Simulation summary

- Mg3B2O6 in Pnnm, -1.5% (010) biaxial strain: DFT-PBEsol maximum distance from Mg to its first-shell neighbors 2.118 angstrom, strain perpendicular to the (010) plane 0.923 %
- MgZn2O3 in Cm, +0.75% biaxial strain in the (001) plane: DFT (LDA) maximum distance from Mg to its first-shell neighbors 1.959 angstrom, strain perpendicular to the (001) plane -0.907 %
- ordered MgGe0.5Si0.5N2 in Pc, under uniaxial strain of +0.75% in the [010] direction: DFT-PBE maximum distance from Mg to its first-shell neighbors 2.128 angstrom, mean lateral strain ε_lat -0.193 %
- ordered Mg0.4Zn0.6O in Imm2, +3% (010) biaxial strain: DFT-r2SCAN maximum distance from Mg to its first-shell neighbors 1.998 angstrom, strain perpendicular to the (010) plane -2.396 %